Task: estimate the HISS result for VNb [Cmmm, #65].
Answer: calculated band gap Eg 0.00 eV

Q: What does HSE06 give for Ba2LaTaO6 [R-3, #148] (-3% isotropic strain within the (0001) plane)?
A: The calculated band gap Eg is 4.83 eV.

As measured, Si0.5Ge0.5 (alloy, amorphous) has an optical gap of 1.45 eV (film, hydrogenated a-Si,Ge:H, about 50 at.% Ge, glow discharge, Tauc plot).
Q: What does LDA give for SiGe [Cm, #8] (at a pressure of 3 GPa)?
A: The calculated band gap Eg is 0.36 eV.

Q: What does PBE0 give for InAl3P2As2 [P3m1]?
A: The calculated band gap Eg is 2.94 eV.